{"formula": "Ga-Zn-O in the amorphous phase (Ga:Zn at. ratio 1:2)", "case": "O atom (neighbours Zn at 1.83 Å (which has 3 O), Zn at 1.90 Å (4 O), Zn at 1.98 Å (4 O); 2.98 Å from the defect) at an O vacancy (charge +2; the missing O was bonded to 4 Zn; nearest metals Zn at 1.9 Å, Zn at 2.1 Å, Zn at 2.4 Å, Zn at 3.0 Å and Zn at 3.3 Å)", "xc": "LAK on r²SCAN geometries", "remark": "such values missed their lab check; a learned potential made the glass", "¹⁷O NMR quadrupolar coupling parameter C_Q [MHz]": -3.06, "η (EFG)": 0.49}
{"formula": "alpha-aluminum(III) oxide", "sg": "R-3c", "case": "Cl–Ga defect pair (Cl_O–Ga_Al), charge 0, spin 1/2, about C1 symmetry, nucleus: Al with 5 O at 1.78 to 2.00 Å and 1 Cl at 2.13 Å, 4.18 Å from the atom with the most spin", "xc": "r²SCAN on HSE06 geometries", "remark": "this charge is never the stable one", "²⁷Al nuclear quadrupole coupling constant (NQCC) [MHz]": -4.55, "Voronoi spin population of the atom [electrons]": 0.005}
{"formula": "amorphous In-Ga-Zn-O (In:Ga:Zn = 3:2:1)", "case": "Zn atom (bonded to 4 O; 3.78 Å from the defect) at an O vacancy (charge +2; the missing O was bonded to 2 In and 1 Ga; nearest metals Ga at 2.3 Å, In at 2.5 Å, In at 2.6 Å, Zn at 2.9 Å and In at 3.1 Å)", "xc": "r2SCAN", "remark": "not checked against measurements; a learned potential made the glass; without the cell's charged background, about 0.2 eV higher per unit of positive charge; with the core hole its sign may differ", "initial-state zinc 1s core-electron binding energy minus its mean value in the film without defects [eV]": 0.27, "Zn 1s BE shift (initial state only, same atom, defective minus pristine) [eV]": 0.05}
{"formula": "4H-carborundum", "case": "Be replacing Si next to vanadium replacing Si, 4H polytype, charge -2, spin 1/2, on the hexagonal site of Si and the quasi-cubic site of Si, about Cs symmetry, nucleus: Si with 4 C at 1.85 to 1.89 Å, 3.15 Å from the atom with the most spin, mean of 2 alike", "xc": "DD-PBE0 on HSE06 geometries", "remark": "the isotropic part lacks core polarization", "isotropic hyperfine constant a(²⁹Si) [MHz]": -20.3, "²⁹Si dipolar hyperfine coupling T (A∥ = a_iso + 2T) [MHz]": -1.29}
{"formula": "(110)-oriented germanium in which every top surface atom carries one H atom", "case": "etch step (*Ge)(*GeH)2GeCl + H2O(g) → (*Ge)(*GeH)GeCl(OH) + *GeH2 (H2O breaking the Ge-Ge chain bond), lateral cell size: 1.36 nm²", "xc": "r²SCAN+rVV10", "ZPE correction to the activation energy from the adsorbed state [eV]": -0.11, "ZPE correction to the transition-state energy relative to the separated reactants [eV]": -0.07, "ZPE(adsorbed reactant state) − ZPE(separated reactants) [eV]": 0.04, "zero-point term in the energy of reaction, referenced to the separated reactants [eV]": 0.01}
{"formula": "rock salt magnesium monoxide", "case": "Mg-site vacancy, overall spin moment 2 μB when the defect charge is 0, 1 μB when it is -1", "xc": "HISS", "remark": "this method missed its lab check", "acceptor level (0/-) above E_v [eV]": 1.30, "acceptor level (0/-) below E_c [eV]": 6.51}
{"formula": "gas-phase protolysis WH2Cp2 + H2O2 → WH(OOH)Cp2 + H2", "xc": "r²SCAN-D4//ωB97X-D3(BJ)", "remark": "the same calculation in ωB97M-V missed its lab check on activation energies", "ΔH‡ (298 K, singlet path, vs. separated reactants) [kJ mol⁻¹]": 171.7}
{"formula": "Ga-Zn-O in the amorphous phase (Ga:Zn at. ratio 5:1)", "case": "O atom (bonded to 3 Ga; 1.91 Å from the defect) at an O vacancy (charge 0; the missing O was bonded to 3 Ga; nearest metals Ga at 1.2 Å, Ga at 1.7 Å, Ga at 2.6 Å, Ga at 3.1 Å and Ga at 3.1 Å)", "xc": "LAK on r²SCAN geometries", "remark": "such values missed their lab check; a learned potential made the glass; includes a lasting rearrangement of the glass", "¹⁷O NMR quadrupolar coupling parameter C_Q [MHz]": 5.19}
{"formula": "In-Zn-O in the amorphous phase (In:Zn at. ratio 1:3)", "case": "In atom (bonded to 5 O; 3.97 Å from the defect) at an O vacancy (charge +2; the missing O was bonded to 4 Zn; nearest metals Zn at 1.5 Å, Zn at 1.9 Å, Zn at 2.8 Å, Zn at 2.9 Å and Zn at 3.0 Å)", "xc": "HSE06 on r²SCAN geometries", "remark": "such values missed their lab check, which had only other elements; a learned potential made the glass; includes a lasting rearrangement of the glass", "nuclear quadrupole interaction constant C_Q(¹¹⁵In) [MHz]": 131}
{"formula": "In-Zn-O in the amorphous phase (In:Zn at. ratio 1:5)", "case": "O atom (bonded to 1 In and 3 Zn at 1.89 to 2.23 Å), defect-free quenched configuration #6", "xc": "r²SCAN with semicore states", "remark": "such values missed their lab check; a learned potential made the glass", "¹⁷O NMR quadrupolar coupling parameter C_Q [MHz]": 5.00}
{"formula": "alpha-cristobalite SiO2 (101) surface carrying 4.9 × 10¹⁴ single silanols/cm²", "case": "band of the bend of CH bonded to two C and Ru (mixed with the C-C stretch of CH bonded to two C and Ru; the highest in wavenumber of 6 such; 2 modes per cell) at the reacting site before the step O-Ru(C5H5)(CO)2* + H2O → O-Ru(OH)(CO)2* + CpH (earlier: RuCpEt(CO)2 binds at O-H and loses Et as C2H6), slab model with a cell area of 1.6 nm²", "xc": "r²SCAN+rVV10", "remark": "such values missed their lab check in r2SCAN+rVV10", "mean harmonic wavenumber weighted by IR intensity [cm⁻¹]": 1449, "harmonic frequency with H replaced by D [cm⁻¹]": 1335}
{"formula": "gaseous SnCl2(OH2)", "case": "name: aquadichlorotin", "xc": "binary-encounter-Bethe (BEB) theory on G0W0 levels//ωB97X-D3(BJ)", "remark": "not checked against measurements", "k_ion (Maxwellian electrons, k_BT = 2 eV) [m³/s]": 4.2e-16, "k_ion (Maxwellian electrons, k_BT = 3 eV) [m³/s]": 3.4e-15, "k_ion (Maxwellian electrons, k_BT = 5 eV) [m³/s]": 2.2e-14, "k_ion (Maxwellian electrons, k_BT = 10 eV) [m³/s]": 1.1e-13}